{"formula": "K12Hg2AsTe5", "sg": "#166", "xc": "r2SCAN+rVV10", "volume [Å³/atom]": 41.6}
{"formula": "LaY3Hf3N8", "sg": "#36", "xc": "r2SCAN", "volume [Å³/atom]": 13.8}
{"formula": "Na2Pb2TeSe2", "sg": "R-3m", "xc": "r2SCAN+rVV10", "volume [Å³/atom]": 29.0}
{"formula": "Pd6Si2As", "sg": "#189", "xc": "r2SCAN", "volume [Å³/atom]": 14.6}
{"formula": "Ta2MoO6", "sg": "#10", "xc": "r2SCAN+U", "volume [Å³/atom]": 11.9}
{"formula": "LaMo6Te8", "sg": "#148", "xc": "r2SCAN", "volume [Å³/atom]": 25.6}
{"formula": "SbAsSeS2", "sg": "#4", "xc": "r2SCAN+D4", "volume [Å³/atom]": 26.0}
{"formula": "Rb3SrIO6", "sg": "C2/c", "xc": "r2SCAN", "volume [Å³/atom]": 19.1}
{"formula": "Ca3YCu3O6Cl2", "sg": "#107", "xc": "r2SCAN+rVV10", "volume [Å³/atom]": 13.5}
{"formula": "RaAgBiTe3", "sg": "#63", "xc": "r2SCANh", "volume [Å³/atom]": 34.4}
{"formula": "CdZn2Be2S5", "sg": "#4", "xc": "r2SCAN+rVV10", "volume [Å³/atom]": 18.1}
{"formula": "Cr2HfO8", "sg": "#164", "xc": "r2SCAN+rVV10", "volume [Å³/atom]": 13.7}